[DFT-LDA] Fe4Pd6ZnAg in I4/mmm (remark: doubtful: it includes the strain energy of another functional's geometry): alloy formation enthalpy from the P4/mmm parent compounds Fe₂Pd₃Zn and Fe₂Pd₃Ag = 4.279 meV per atom